When gaseous AlBr3(C2H4)⁻ (doublet, anion of: tribromo(ethylene)aluminium) is calculated with ωB97X-D3(BJ), the largest Br-Al-C2H4 angle is 127 degrees.